Compound, Case, Method, Remark, Result
gaseous Nb(O)H⁻, "quartet, anion of: hydridooxoniobium", ωB97X-D3(BJ), a ground state's spin is unsure, q_Hirshfeld(Nb) -0.17 e; q_Hirshfeld(O) -0.54 e; q_Hirshfeld(H) -0.29 e; Hirshfeld spin population on the Nb atom 2.97; Hirshfeld spin population on the O atom -0.02; Hirshfeld spin population on the H atom 0.04
gaseous NbOBr2, name: dibromooxoniobium, ωB97X-D3(BJ), -, q_Hirshfeld(Nb) 0.73 e; q_Hirshfeld(O) -0.36 e; q_Hirshfeld per Br atom -0.18 e; Hirshfeld spin population on the Nb atom 0.98; Hirshfeld spin population on the O atom -0.01; spin population (Hirshfeld) of each bromine atom 0.02
gaseous NbH2, name: niobium dihydride, ωB97X-D3(BJ), -, q_Hirshfeld(Nb) 0.41 e; lowest Hirshfeld partial charge on any H atom -0.21 e; highest Hirshfeld charge on any H atom -0.20 e; Hirshfeld spin population on the Nb atom 2.97; min. Hirshfeld spin on one H atom 0.01; highest hydrogen atomic spin population (Hirshfeld) 0.02
gaseous NbMe2⁻, "quintet, anion of: dimethylniobium", ωB97X-D3(BJ), a ground state's spin is unsure, q_Hirshfeld(Nb) -0.14 e; charge per CH3 ligand (Hirshfeld) -0.43 e; Hirshfeld spin population on the Nb atom 3.73; Hirshfeld spin on each CH₃ ligand 0.14
gaseous Nb(NH2)5, name: pentaamidoniobium, ωB97X-D3(BJ), -, q_Hirshfeld(Nb) 0.89 e; Hirshfeld charge of the most electron-rich amido ligand -0.19 e; most positive Hirshfeld (stockholder) charge on any NH₂ ligand -0.13 e
gaseous Nb(NMe2)5⁺, "doublet, cation of: pentakis(dimethylamido)niobium", ωB97X-D3(BJ), -, q_Hirshfeld(Nb) 0.86 e; lowest charge on any dimethylamino ligand from Hirshfeld population analysis -0.05 e; highest Hirshfeld charge on an NMe2 ligand 0.23 e; Hirshfeld spin population on the Nb atom -0.04; lowest spin population on any dimethylamino ligand from Hirshfeld analysis 0.00; highest net Hirshfeld spin carried by any one N(CH3)2 ligand 0.90